Simulation summary

With r2SCAN+rVV10, we obtain for the reaction [C4H12NSi]* + Mo(C6H6)2 → [C4H12NSi]Mo(C6H6)* + C6H6 at a full inhibitor layer of bis(dimethylamino)dimethylsilane (bound by SiMe2(NMe2)2 + H* → SiC4H12N* + C2H7N; 2.1 per nm²), less one molecule per cell, on amorphous SiO2 film surface with an areal OH density of 4.1/nm² (A = 1.45 nm² per cell) (remark: not checked against measurements; from a constrained structure, not a true saddle; one patch of a glass that a learned potential made; the reference layer relaxed to a lower form; the slab has a lower form) an activation barrier (from the adsorbed state) of 2.66 eV.